First-principles data

Crystal, Symmetry, Functional, Length of lattice vector a [Å], Lattice parameter c [Å], D_calc [g/cm^3], avg. NN distance r_NN [Å]
HfRuNiSi2, No. 119, GGA-PBEsol, 3.785, 9.856, 9.276, 2.424